Calculated properties

Crystal, Symmetry, Case, Functional, Remark, Result
monoclinic SnPtS2Se2, P2/m, "sheet, 1 ML", PBE+D3(BJ), -, hole effective mass (harmonic mean over directions) 0.517 m_e
monoclinic lithium sulphate, -, -, r2SCAN, doubtful, hole effective mass (harmonic mean over directions) 6.556 m_e
NaLi3C2O6, C2/m, -, PBEsol, doubtful, hole effective mass (harmonic mean over directions) 3.359 m_e
Sn2GeC3N8, Pm, -, LAK, doubtful, hole effective mass (harmonic mean over directions) 1.738 m_e
trigonal potassium tellurite (K2TeO3), P-3, -, PBEsol, -, hole effective mass (harmonic mean over directions) 2.098 m_e
monoclinic YAl3PN3, Cm, -, vdW-DF-C09, -, hole effective mass (harmonic mean over directions) 0.401 m_e; excess enthalpy over a mechanical mixture of Cm YAl3N4 and Cm YAl3P4 -50.55 meV/atom
monoclinic ordered Sn0.25Si0.75O2, C2, -, PBEsol, doubtful, hole effective mass (harmonic mean over directions) 4.048 m_e
In2AlGaO6, R3, -, r2SCAN, doubtful, hole effective mass (harmonic mean over directions) 1.801 m_e